Task: estimate the r²SCAN on r²SCAN+rVV10 geometries result for a surface Ir atom (bonded to 9 Ir, and to C of the adsorbate; 1.2 Å below the adsorbate-free surface's top heavy atom) beside reacted ZnMe2 (split into CH3Zn (on Ir) and CH3 (on Ir)) on Ir(111), with a quarter layer of O in fcc hollows (2×2) (coverage 0.98 per nm²) (remark: other products may be lower).
Answer: Bader charge of Ir (ground state) 0.08 e and Bader charge of Ir (with the core hole, counting its charge) -0.10 e